DFT results

r2SCAN meta-GGA predicts that GaH3 (R-3c) (at 10 GPa) has a computed VBM–CBM gap of 0.00 eV. r2SCAN+D3(BJ) gives OsO4 (I-42m, No. 121) a computed VBM–CBM gap of 3.34 eV. evGW0@r2SCAN predicts that CdAuF5 (P-1) (-1.5% biaxial strain in the (001) plane) has a computed VBM–CBM gap of 6.51 eV. PBEsol+DMFT gives TiNb2Mn3 (P4/mmm) (+1.2% uniaxial strain along [001]) a computed VBM–CBM gap of 0.00 eV.